[PET-OMAD-S (machine-learned potential)] Mo2V2C3 (R3m), at 16 GPa: volume per atom = 10 Å³ per atom
[HSE06 hybrid DFT] BaFeRhO6 (P312) (remark: doubtful: it includes the strain energy of another functional's geometry): enthalpy of formation = -1.3 eV/atom
[GGA-PBEsol] Ba6Bi3S2 (I4/mmm): enthalpy of formation = -1.3 eV/atom
[r2SCAN+SOC] Ta2Ir5RuGe4 (I4/mmm): volume per atom = 15 Å³ per atom